surface step C2H4* + O* → CH2CH* + OH* on the (111) face of iridium
functional: optB88-vdW//rev-vdW-DF2
remark: the same calculation in rev-vdW-DF2 missed its lab check
reaction barrier referenced to the separately adsorbed reactants: 1.33 eV

conversion of adsorbed H2O and adsorbed iodine into adsorbed HI and adsorbed OH on Al/Ni-terminated NiAl(110)
functional: RPBE//rev-vdW-DF2
reaction barrier referenced to the separately adsorbed reactants: 1.22 eV

surface step CHCHCHCHC* + O* → CHCHCCHC* + OH* on the (0001) face of cobalt
functional: optB88-vdW//rev-vdW-DF2
remark: the same calculation in rev-vdW-DF2 missed its lab check
reaction barrier referenced to the separately adsorbed reactants: 1.44 eV

reaction TiCpCl3* + Al(CH3)3* → Al(CH3)3Cl* + TiCpCl2* on Al-terminated γ-TiAl(110)
functional: r2SCAN+rVV10//rev-vdW-DF2
remark: the same calculation in rev-vdW-DF2 missed its lab check; the energy of spin polarization is rev-vdW-DF2's; only an estimate, as no saddle converged; the slab's lower magnetic state isn't used
reaction barrier referenced to the separately adsorbed reactants: 0.31 eV

acac* + NH3* → Hacac* + NH2* on Pt(111), Hacac: acetylacetone (enol), acac: acetylacetonate
functional: optB88-vdW//rev-vdW-DF2
remark: the same calculation in rev-vdW-DF2 missed its lab check; the barrier may be too low, as DFT didn't follow the whole path
reaction barrier referenced to the separately adsorbed reactants: 0.97 eV

the reaction CCHCHCHCHC* + O* → CCHCHCCHC* + OH* on Ru(0001)
functional: RPBE//rev-vdW-DF2
reaction barrier referenced to the separately adsorbed reactants: 1.45 eV

reaction Sc(acac)* + H* → Sc* + Hacac* on Sc/Si-terminated ScSi(010) (axes c < a < b), Hacac: acetylacetone (enol), acac: acetylacetonate
functional: RPBE//rev-vdW-DF2
remark: the program warned about an electronic state; the saddle is only one stage's, and another may be higher; DFT didn't follow the whole path
reaction barrier referenced to the separately adsorbed reactants: 3.69 eV

RhF6* + H* → RhF5* + HF* on Si-terminated RhSi(011) (MnP-type, b < a < c)
functional: rev-vdW-DF2
remark: this method missed its lab check; only an estimate, as no saddle converged; further bonds break past the saddle
reaction barrier referenced to the separately adsorbed reactants: 1.19 eV

the reaction Mo(C6H6)2* + O* → Mo(C6H6)* + cyclo[CH(O)CHCHCHCHCH]* on Mo(110) precovered with 9.1 O per nm², 1.75 nm² cell
functional: r2SCAN+rVV10//rev-vdW-DF2
remark: the same calculation in rev-vdW-DF2 missed its lab check on clean surfaces' barriers; the barrier may be far too high, as the path may not begin at the reactant's lowest pose; a lower path, on which other bonds change too, may exist; DFT didn't follow the whole path
reaction barrier referenced to the separately adsorbed reactants: 1.69 eV

reaction SiF* + H* → HF* + Si* on Si-terminated hexagonal MoSi2(10-11)
functional: r2SCAN+rVV10//rev-vdW-DF2
remark: the same calculation in rev-vdW-DF2 missed its lab check
reaction barrier referenced to the separately adsorbed reactants: 2.23 eV

conversion of adsorbed NH3 and adsorbed iodine into adsorbed NH2 and adsorbed HI on Hf/N-terminated HfN(100)
functional: r2SCAN+rVV10//rev-vdW-DF2
remark: the same calculation in rev-vdW-DF2 missed its lab check; the program warned about an electronic state; a lower path, on which other bonds change too, may exist; freeing the products takes more than this barrier; a lower minimum lies just before the saddle; probably too high; only an estimate, as no saddle converged; a reactant or product has no intact minimum
reaction barrier referenced to the separately adsorbed reactants: 2.16 eV

elementary step MoI2(ads) + H(ads) → MoI(ads) + HI(ads) on the Si-terminated (110) surface of Mo3Si
functional: optB88-vdW//rev-vdW-DF2
remark: the same calculation in rev-vdW-DF2 missed its lab check; probably too high; only an estimate, as no saddle converged
reaction barrier referenced to the separately adsorbed reactants: 1.69 eV

the reaction TaF5* + AlCl2* → TaF4* + AlCl2F* on Al-terminated Al3Ta(110)
functional: rev-vdW-DF2
remark: this method missed its lab check
reaction barrier referenced to the separately adsorbed reactants: 0.07 eV

surface step CH3CH(CH3)NC(CH3)NC(CH2)CH3* + O* → CH3CH(CH2)NC(CH3)NC(CH2)CH3* + OH* on the (111) face of copper
functional: rev-vdW-DF2
remark: this method missed its lab check
reaction barrier referenced to the separately adsorbed reactants: 1.12 eV

surface step CCHCHCHCHO* + O* → CCHCHCHCO* + OH* on the (211) face of rhodium
functional: optB88-vdW//rev-vdW-DF2
remark: the same calculation in rev-vdW-DF2 missed its lab check
reaction barrier referenced to the separately adsorbed reactants: 1.54 eV

surface step CH3CHC(O)CHCHCHCH* + O* → CH2CHC(O)CHCHCHCH* + OH* on the (111) face of nickel
functional: RPBE//rev-vdW-DF2
remark: close to its periodic image, so may depend on the cell's size
reaction barrier referenced to the separately adsorbed reactants: 1.17 eV